Simulation summary

| Crystal | Space group | Method | VRH shear modulus G [GPa] | Young's modulus (Voigt–Reuss–Hill average) [GPa] |
|---|---|---|---|---|
| PbSi3CGe3 | Pmm2 | GFN1-xTB (tight binding) | 37.95 | 98.62 |